Computed values

## tetragonal CaTiPt2Ga (I-4m2)
r²SCAN results
formation energy: -0.9 eV/atom

## monoclinic TaWGe2Si2 (C2/m)
r²SCAN results
formation energy: -0.1 eV/atom

## rhombohedral In6AlAs7 (R3m)
GGA-PBEsol results
formation energy: -0.2 eV/atom

## NbVN2 (Pmm2), 1 + 1 superlattice
PET-MAD-S 1.6 (machine-learned potential) results
formation energy: -1.3 eV/atom

## monoclinic Sr4Ca2P3At3 (C2/m)
GGA-PBEsol results
formation energy: -1.4 eV/atom

## cubic MgCdIn4O8 (F-43m)
PBEsol+D3(BJ) results
formation energy: -1.8 eV/atom

## tetragonal Zr3MoRh2 (P4/mmm)
r²SCAN results
formation energy: -0.6 eV/atom

## Ca2La2Ag2SeS5 (Cm)
WC results
remark: doubtful: it includes the strain energy of another functional's geometry
formation energy: -1.7 eV/atom

## grossite CA2
r²SCAN results
formation energy: -3.3 eV/atom
observed: formation enthalpy = -4004 kJ/mol (298 K)

## tetragonal BaPb2SnTe4 (P4/mmm)
r2SCAN+rVV10 results
formation energy: -0.8 eV/atom

## tetragonal Pd2AgGa (I4/mmm)
GGA-PBEsol results
formation energy: -0.4 eV/atom

## Sr2Hg4AlInSi2 (C2)
r²SCAN results
formation energy: -0.3 eV/atom